According to OFR2, Ga3CuSr [I4mm] has a density of states within about 0.2 eV of the Fermi energy of 0.337 states/eV per atom. At the r²SCAN level, CuNi3Co2 [P4/mmm] shows a density of states within about 0.4 eV of the Fermi energy of 0.819 states/eV per atom, a spin polarization near E_F of -66.68 % and a maximum local spin moment of 1.988 μ_B. According to LAK, Al4CdSb4Te [R3m] has a theoretical lowest direct band-gap energy E_dir of 1.723 eV. At the PET-OMat-S (machine-learned potential) level, LiNiRhSc [F-43m] shows a K_0 of 103 GPa. According to r²SCAN, Zn2CdBe3Se6 [P3m1] has a hole effective mass (harmonic mean over directions) of 0.508 m_0. According to TM, NbGeAs [I4mm] has a volume of 16 Å^3/atom. At the mBEEF level, Pt2TiS2Se4 [P3m1] shows a theoretical VBM–CBM gap of 0.0 eV. At the LDA level, Zr4ZnC2Sb [P-6m2] (on the lattice of Zr4SnC2Sb) shows a density of states within about 0.2 eV of the Fermi energy of 0.591 states/eV per atom. According to r2SCAN-L, Pb4SnS2Te3 [Cm] (remark: doubtful) has a hole effective mass (harmonic mean over directions) of 0.207 m_0. According to r²SCAN, W2Ni2TiHf [Imm2] has a ΔH_f of -0.1 eV atom⁻¹. According to HSE06, PbIrZrLi [F-43m] (remark: doubtful: it includes the strain energy of another functional's geometry) has a ΔH_f of -0.7 eV atom⁻¹. At the LDA level, Al3GaN3P [Amm2] (under 6 GPa pressure) shows a volume of 12 Å^3/atom. At the PBEsol level, L12 Pt3Ge [Pm-3m] shows a volume of 15 Å^3/atom. According to r²SCAN, In2ZnMgF6 [Fm-3m] has a conduction-band effective mass of 0.43 m_0. At the r²SCAN level, LuLiC2O6 [R-3] (+0.8% strain applied along the [0001] axis) shows a static dielectric constant of 11. At the PBEsol level, Mg2SiTeSe3 [Cm] shows a conduction-band effective mass of 0.76 m_0. At the PBEsol level, CaIn2O4 [Fd-3m] (-1.2% biaxial strain in the (001) plane) shows a volume of 14 Å^3/atom. At the r²SCAN level, δ-Pd2Al3 [P-3m1] (at 1.5 GPa) shows a unit cell dimension a of 4.196 Å, a unit cell dimension c of 5.159 Å, a density of 6.202 g/cm³, a mean distance to the closest neighbouring atom of 2.526 Å, a shortest Al nearest-neighbour distance of 2.519 Å and a maximum first-shell bond length around aluminum of 3.035 Å. Experimentally, Pd2Al3 (P-3m1) at ambient pressure has a density of 6.132 g/cm³ (X-ray). Experimentally, Pd2Al3 (hexagonal, P-3m1) at ambient pressure has a = 4.216, c = 5.166 Å (X-ray diffraction). At the PBEsol level, Ba2SrZn2 [P-3m1] shows a density of states within about 0.2 eV of the Fermi energy of 1.166 states/eV per atom, an arithmetic mean of the Voigt and Reuss shear moduli of 9.55 GPa, an aggregate Young's modulus Y (VRH) of 24.24 GPa, a C11 of 30.51 GPa, a C12 of 12.29 GPa and a C13 of 11.80 GPa. At the TASK level, IrCsS2 [R3m] shows a conduction-band effective mass of 0.57 m_0. According to HSE06, Al5CoLa [P4/mmm] (remark: without LO-TO splitting) has a top zone-centre optical mode of 387 cm⁻¹. At the LDA level, MgSr2As2 [Cmc21] shows a ΔH_f of -1.2 eV atom⁻¹. According to WC, FeNaS3 [R-3] (under biaxial strain of +2% in the (0001) plane) (remark: without LO-TO splitting) has a top zone-centre optical mode of 405 cm⁻¹. According to r²SCAN, IrRh2Ga3 [P4/mmm] has an intrinsic resistivity at 300 K of 15 micro-ohm cm.